First-principles data

Formula & Space group & Case & Method & Remark & Result \\
\hline
bare Ni(111) surface & - & ordered monolayer of C6H6O (R-OH → RO* + ½ H2, R = phenyl), 3.85 × 10¹⁴ molecules/cm², 2 per cell & r2SCAN+rVV10 on rev-vdW-DF2 geometries & this kind of calculation missed its lab check; such changes were mostly too negative; a ring has leant over, and binds through its carbons & change in work function on coating -1.25 eV \\
monoclinic ZrO2 & P21/c & C on O's site next to Mg on Zr's site, charge 0, spin 1, on the O site with 3 Zr at a mean 2.09 Å, about C1 symmetry, nucleus: O with 1 C at 1.32 Å, 1 Mg at 2.16 Å and 2 Zr at 2.21 to 2.75 Å, 1.32 Å from the atom with the most spin & DD-PBE0 on HSE06 geometries & - & isotropic ¹⁷O hyperfine coupling a -12.0 MHz; axial ¹⁷O hyperfine coupling b (A∥ = a + 2b) 12.4 MHz; quadrupole coupling eQVzz/h of ¹⁷O -5.48 MHz; net spin on the atom (in its Voronoi cell) 0.286 electrons \\
bulk diffusion of Ir in fcc Rh & - & - & PBEsol & the same calculation in r2SCAN missed its lab check & energy of the substitutional Ir above the most stable state of Ir there 0.00 eV; energy of the pair of substitutional Ir and a vacancy on Rh sites above the most stable state of Ir there 2.02 eV \\
the gas-phase oxidative addition RhCl(CO)2 + SiHCl3 → RhH(SiCl3)Cl(CO)2 & - & - & ωB97X-D3(BJ) & - & Si-H distance (broken bond, in the product) 2.02 Å; Si-H Mayer bond order (broken bond, in the product) 0.21; Rh-Si distance (new bond in the product) 2.26 Å; Rh-Si Mayer bond order (new bond in the product) 1.02; Rh-H distance (new bond in the product) 1.56 Å; Rh-H Mayer bond order (new bond in the product) 0.75 \\
CH3OH on Cl/Ru(0001) at an Cl precoverage of 5.9 atoms/nm² & - & surface cell area 1.02 nm² & rev-vdW-DF2 & - & net Bader charge on the adsorbate 0.07 e; work function change on adsorption -0.51 eV; highest harmonic wavenumber of the adsorbate 3471 cm-1 \\
reaction Al(N(CH3)2)2(dmap)* → Al(N(CH3)2)2* + dmap* on Al-terminated Ni2Al3(10-11) & - & dmap: 1-dimethylamino-2-propoxide & rev-vdW-DF2 & this method puts whole depositions too far uphill & reaction energy (each species adsorbed separately) -0.18 eV \\
α-cristobalite SiO2(101) surface with 4.9 single silanol groups per nm² & - & band of the O-H stretch of OH bonded to Zr (one mode per cell) at the reacting site after the step Zr-O-H* + HfCl4 → Zr-O-HfCl3* + HCl (earlier: ZrCl4 binds at O-H and loses Cl as HCl, then H2O replaces the grafted group's Cl with OH, releasing HCl (three times)), cell area 1.6 nm² & r2SCAN+rVV10 & such values missed their lab check in r2SCAN+rVV10; the product may have lower forms & harmonic wavenumber 3845 cm-1; anharmonic wavenumber (Morse estimate) 3660 cm-1; harmonic wavenumber with D in place of H 2801 cm-1 \\
a shorted capacitor of polar (Pca21) HfO2 (001) between W(110) electrodes & - & 8 cation planes thick, bcc W strained to fit the film, abrupt single-domain model, polarization counted from cubic fluorite, with 1/2 N added for each outermost cation at its top interface, polarized toward the top interface & LDA on r2SCAN+rVV10 geometries & not checked against measurements & shift of the top interface's electron barrier from the stoichiometric interface's -0.32 eV \\